Simulation summary

At the DFT-PBEsol level, a neutral P-on-As antisite in Sc2AsPO8 (space group I-4m2) (48-atom cell, from the pure elements) (remark: doubtful: it includes the strain energy of another functional's geometry) shows a ΔEf of -3.97 eV.